Computed values

1. Rh (rhodium) (space group Fm-3m), hydrogen interstitial at the 60-degree dislocation with a 1/2⟨110⟩ Burgers vector, 1/2⟨110⟩(111) slip system, dislocation line along ⟨110⟩, one defect every 8.0 Å along the dislocation: r2SCAN on PBEsol geometries (remark: this method missed its lab check in other metals) dislocation binding energy Eb (Eb > 0 means attraction) 0.24 eV
2. cubic Sc2O3 (space group Ia-3), vacancy of O next to interstitial H, in its lowest form at each charge: DD-r2SCAN (remark: not checked against measurements) min eig(Pij), elastic dipole tensor, q = -1, EF − E_VBM = 0 (positive for expansion) 1.8 eV, second-largest principal value of the elastic dipole tensor Pij at q = -1 with the Fermi level at the valence band edge (positive sign for expansion) 2.7 eV, P1 in the -1 charge state for EF = Ev (elastic dipole principal values ordered P1 ≥ P2 ≥ P3, positive for dilatation of the crystal) 5.6 eV
3. N_O defect in a-In-Zn-O (In/Zn = 1/2), mean over sites, EF = Ec, versus ½N2 and ½O2: DD-PBE0 (remark: a learned potential made the glass; not checked against measurements, and a related check on crystals missed) E^f (q = +1) 5.37 eV, E^f (q = -1) 3.77 eV
4. β-silicon nitride (space group P63/m), C-C pair (C_Si–C_Si), charge -1, spin 1/2, about C1 symmetry, nucleus: Si with 4 N at 1.72 to 1.74 Å, 2.58 Å from the atom with the most spin: r2SCAN on HSE06 geometries (remark: this charge is never the stable one; the isotropic part lacks core polarization) isotropic hyperfine constant a(²⁹Si) -86.2 MHz, axial spin-dipolar term b of the ²⁹Si A-tensor (A∥ = a_iso + 2b) -4.52 MHz